In2GeS (I-42d), temperature: 900, bands: hse06, carriers: holes, doping: 19 by AMSET without the carriers' screening of phonons (r²SCAN's bands fitted to HSE06's, with spin-orbit coupling) => Seebeck coefficient calculated with AMSET at 900 K and a hole concentration of 10¹⁹ cm⁻³ 391 uV/K, p-type PF_max (AMSET, 900 K) 36.4 μW/(cm K²), AMSET best-axis power factor S²σ at optimal hole doping at 900 K 40.3 μW/(cm K²), best-to-worst-axis S²σ ratio at 900 K from AMSET, at the hole concentration that maximises the best-axis S²σ 1.2, dimensionless figure of merit at 900 K, optimized over hole concentration, for an assumed phonon thermal conductivity 1.73
K3HTe (Pm-3m), temperature: 900, bands: hse06, carriers: holes, doping: 19 by AMSET without the carriers' screening of phonons (r²SCAN's bands fitted to HSE06's, with spin-orbit coupling) => Seebeck coefficient calculated with AMSET at 900 K and a hole concentration of 10¹⁹ cm⁻³ 561 uV/K, p-type PF_max (AMSET, 900 K) 1.8 μW/(cm K²), AMSET best-axis power factor S²σ at optimal hole doping at 900 K 1.8 μW/(cm K²), best-to-worst-axis S²σ ratio at 900 K from AMSET, at the hole concentration that maximises the best-axis S²σ 1.0, dimensionless figure of merit at 900 K, optimized over hole concentration, for an assumed phonon thermal conductivity 0.15
AgYSe2 (P3m1), temperature: 900, bands: hse06, carriers: holes, doping: 19 by AMSET without the carriers' screening of phonons (r²SCAN's bands fitted to HSE06's, with spin-orbit coupling) => Seebeck coefficient calculated with AMSET at 900 K and a hole concentration of 10¹⁹ cm⁻³ 505 uV/K, p-type PF_max (AMSET, 900 K) 13.6 μW/(cm K²), AMSET best-axis power factor S²σ at optimal hole doping at 900 K 15.7 μW/(cm K²), best-to-worst-axis S²σ ratio at 900 K from AMSET, at the hole concentration that maximises the best-axis S²σ 1.4, dimensionless figure of merit at 900 K, optimized over hole concentration, for an assumed phonon thermal conductivity 0.71
Pt2SnSiSe2 (R3), temperature: 900, bands: hse06, carriers: holes, doping: 19 by AMSET without the carriers' screening of phonons (r²SCAN's bands fitted to HSE06's, with spin-orbit coupling) => Seebeck coefficient calculated with AMSET at 900 K and a hole concentration of 10¹⁹ cm⁻³ 458 uV/K, p-type PF_max (AMSET, 900 K) 50.5 μW/(cm K²), AMSET best-axis power factor S²σ at optimal hole doping at 900 K 53.8 μW/(cm K²), best-to-worst-axis S²σ ratio at 900 K from AMSET, at the hole concentration that maximises the best-axis S²σ 1.1, dimensionless figure of merit at 900 K, optimized over hole concentration, for an assumed phonon thermal conductivity 2.51
Zn2CdMgSb4 (P21), temperature: 900, bands: hse06, carriers: holes, doping: 19 by AMSET without the carriers' screening of phonons (r²SCAN's bands fitted to HSE06's, with spin-orbit coupling) => Seebeck coefficient calculated with AMSET at 900 K and a hole concentration of 10¹⁹ cm⁻³ 349 uV/K, p-type PF_max (AMSET, 900 K) 31.9 μW/(cm K²), AMSET best-axis power factor S²σ at optimal hole doping at 900 K 41.2 μW/(cm K²), best-to-worst-axis S²σ ratio at 900 K from AMSET, at the hole concentration that maximises the best-axis S²σ 1.8, dimensionless figure of merit at 900 K, optimized over hole concentration, for an assumed phonon thermal conductivity 1.41
CdAg2GeS4 (P-42m), temperature: 900, bands: hse06, carriers: holes, doping: 19 by AMSET without the carriers' screening of phonons (r²SCAN's bands fitted to HSE06's, with spin-orbit coupling) => Seebeck coefficient calculated with AMSET at 900 K and a hole concentration of 10¹⁹ cm⁻³ 494 uV/K, p-type PF_max (AMSET, 900 K) 6.2 μW/(cm K²), AMSET best-axis power factor S²σ at optimal hole doping at 900 K 6.6 μW/(cm K²), best-to-worst-axis S²σ ratio at 900 K from AMSET, at the hole concentration that maximises the best-axis S²σ 1.2, dimensionless figure of merit at 900 K, optimized over hole concentration, for an assumed phonon thermal conductivity 0.41
Ag2CaGeTe4 (I-42m), temperature: 900, bands: hse06, carriers: holes, doping: 19 by AMSET without the carriers' screening of phonons (r²SCAN's bands fitted to HSE06's, with spin-orbit coupling) => Seebeck coefficient calculated with AMSET at 900 K and a hole concentration of 10¹⁹ cm⁻³ 461 uV/K, p-type PF_max (AMSET, 900 K) 12.8 μW/(cm K²), AMSET best-axis power factor S²σ at optimal hole doping at 900 K 13.9 μW/(cm K²), best-to-worst-axis S²σ ratio at 900 K from AMSET, at the hole concentration that maximises the best-axis S²σ 1.3, dimensionless figure of merit at 900 K, optimized over hole concentration, for an assumed phonon thermal conductivity 0.83
half-Heusler RhThSb, temperature: 900, bands: hse06, carriers: holes, doping: 19 by AMSET without the carriers' screening of phonons (r²SCAN's bands fitted to HSE06's, with spin-orbit coupling) => Seebeck coefficient calculated with AMSET at 900 K and a hole concentration of 10¹⁹ cm⁻³ 495 uV/K, p-type PF_max (AMSET, 900 K) 71.3 μW/(cm K²), AMSET best-axis power factor S²σ at optimal hole doping at 900 K 71.3 μW/(cm K²), best-to-worst-axis S²σ ratio at 900 K from AMSET, at the hole concentration that maximises the best-axis S²σ 1.0, dimensionless figure of merit at 900 K, optimized over hole concentration, for an assumed phonon thermal conductivity 1.96
CoThSb (F-43m), temperature: 900, bands: hse06, carriers: holes, doping: 19 by AMSET without the carriers' screening of phonons (r²SCAN's bands fitted to HSE06's, with spin-orbit coupling) => Seebeck coefficient calculated with AMSET at 900 K and a hole concentration of 10¹⁹ cm⁻³ 589 uV/K, p-type PF_max (AMSET, 900 K) 63.6 μW/(cm K²), AMSET best-axis power factor S²σ at optimal hole doping at 900 K 63.6 μW/(cm K²), best-to-worst-axis S²σ ratio at 900 K from AMSET, at the hole concentration that maximises the best-axis S²σ 1.0, dimensionless figure of merit at 900 K, optimized over hole concentration, for an assumed phonon thermal conductivity 2.38
FeAsP (Pmn21), temperature: 900, bands: hse06, carriers: holes, doping: 19 by AMSET without the carriers' screening of phonons (r²SCAN's bands fitted to HSE06's, with spin-orbit coupling) => Seebeck coefficient calculated with AMSET at 900 K and a hole concentration of 10¹⁹ cm⁻³ 518 uV/K, p-type PF_max (AMSET, 900 K) 64.6 μW/(cm K²), AMSET best-axis power factor S²σ at optimal hole doping at 900 K 112.3 μW/(cm K²), best-to-worst-axis S²σ ratio at 900 K from AMSET, at the hole concentration that maximises the best-axis S²σ 3.6, dimensionless figure of merit at 900 K, optimized over hole concentration, for an assumed phonon thermal conductivity 2.14
AgCuB2Se4 (I-4), temperature: 900, bands: hse06, carriers: holes, doping: 19 by AMSET without the carriers' screening of phonons (r²SCAN's bands fitted to HSE06's, with spin-orbit coupling) => Seebeck coefficient calculated with AMSET at 900 K and a hole concentration of 10¹⁹ cm⁻³ 573 uV/K, p-type PF_max (AMSET, 900 K) 40.4 μW/(cm K²), AMSET best-axis power factor S²σ at optimal hole doping at 900 K 48.9 μW/(cm K²), best-to-worst-axis S²σ ratio at 900 K from AMSET, at the hole concentration that maximises the best-axis S²σ 2.1, dimensionless figure of merit at 900 K, optimized over hole concentration, for an assumed phonon thermal conductivity 1.72
BiKTeSe (R3m), temperature: 900, bands: hse06, carriers: holes, doping: 19 by AMSET without the carriers' screening of phonons (r²SCAN's bands fitted to HSE06's, with spin-orbit coupling) => Seebeck coefficient calculated with AMSET at 900 K and a hole concentration of 10¹⁹ cm⁻³ 596 uV/K, p-type PF_max (AMSET, 900 K) 6.8 μW/(cm K²), AMSET best-axis power factor S²σ at optimal hole doping at 900 K 9.7 μW/(cm K²), best-to-worst-axis S²σ ratio at 900 K from AMSET, at the hole concentration that maximises the best-axis S²σ 10.9, dimensionless figure of merit at 900 K, optimized over hole concentration, for an assumed phonon thermal conductivity 0.53